| formula | space group | system | functional | result | observed |
|---|---|---|---|---|---|
| monoclinic Fe₂Pt₃Ni₃ | C2/m | - | MACE-MPA-0 (machine-learned potential) | wavenumber of the lowest-lying optical phonon at the Brillouin zone centre (negative if imaginary) 58.58 cm⁻¹ | - |
| MgSiN2 | P3m1 | at 12 GPa | SCAN | wavenumber of the lowest-lying optical phonon at the Brillouin zone centre (negative if imaginary) 210.1 cm⁻¹ | - |
| tetragonal Mg₂Cu₃O₅ | I4̄m2 | - | SevenNet-0 (machine-learned potential) | wavenumber of the lowest-lying optical phonon at the Brillouin zone centre (negative if imaginary) 62.32 cm⁻¹ | - |
| rhombohedral ordered Ge₀.₅Sn₀.₅N | R3̄m | - | rVV10 | wavenumber of the lowest-lying optical phonon at the Brillouin zone centre (negative if imaginary) -148.2 cm⁻¹ | - |
| rhombohedral ordered Mg₀.₅Hg₀.₅S | R3m | uniaxial ε_[112̄0] = -2.4%, ε⊥ = 0 | PBE+D3 | wavenumber of the lowest-lying optical phonon at the Brillouin zone centre (negative if imaginary) 44.31 cm⁻¹ | - |
| tetragonal PbCdSSe | P4/mmm | - | PET-OMat-S (machine-learned potential) | wavenumber of the lowest-lying optical phonon at the Brillouin zone centre (negative if imaginary) -73.65 cm⁻¹ | - |
| monoclinic RuNi₃Ge₂Si₂ | Pm | - | PET-OMat-S (machine-learned potential) | wavenumber of the lowest-lying optical phonon at the Brillouin zone centre (negative if imaginary) 115.7 cm⁻¹ | - |
| L10 NiFe | P4/mmm | at 9 GPa | EAM (force field) | wavenumber of the lowest-lying optical phonon at the Brillouin zone centre (negative if imaginary) 222.9 cm⁻¹ | - |
| LiH | Fm-3m | -2% uniaxial strain along [111] | DFT-PBE | wavenumber of the lowest-lying optical phonon at the Brillouin zone centre (negative if imaginary) 606.9 cm⁻¹; mean high-frequency relative permittivity 4.421 | unstrained LiH (NaCl type, Fm-3m): electronic permittivity = 3.6 (infrared reflectivity oscillator fit) |
| Tl2As2SnS6 | P-3 | - | DFT-PBEsol | wavenumber of the lowest-lying optical phonon at the Brillouin zone centre (negative if imaginary) 34.12 cm⁻¹ | - |
| orthorhombic Ga₂AlPAs₂ | Imm2 | -0.5% biaxial strain parallel to (001) | DFT-PBE | wavenumber of the lowest-lying optical phonon at the Brillouin zone centre (negative if imaginary) 77.89 cm⁻¹ | - |
| B3 ZnO | - | -1.5% biaxial strain parallel to (111) | LDA+U | wavenumber of the lowest-lying optical phonon at the Brillouin zone centre (negative if imaginary) 436.0 cm⁻¹ | - |
| rhombohedral Sc₃Ga₃WO₁₂ | R3 | - | PET-MAD-S 1.6+D3(BJ) (machine-learned potential) | wavenumber of the lowest-lying optical phonon at the Brillouin zone centre (negative if imaginary) 103.3 cm⁻¹ | - |
| tetragonal ordered InP₀.₅As₀.₅ | P4̄m2 | -1.2% biaxial strain parallel to (001) | GFN1-xTB (tight binding) | wavenumber of the lowest-lying optical phonon at the Brillouin zone centre (negative if imaginary) 29.66 cm⁻¹ | - |
| monoclinic Ga₂NbSbO₈ | Cm | - | DFT (r2SCAN) | wavenumber of the lowest-lying optical phonon at the Brillouin zone centre (negative if imaginary) 103.8 cm⁻¹; mean high-frequency relative permittivity 3.994; directionally averaged long-wavelength refractive index 1.998 | - |
| orthorhombic ordered Zr₀.₂₅Ti₀.₇₅Si₀.₅Ge₀.₅ | Pmm2 | - | PET-OMat-S (machine-learned potential) | wavenumber of the lowest-lying optical phonon at the Brillouin zone centre (negative if imaginary) 24.31 cm⁻¹ | - |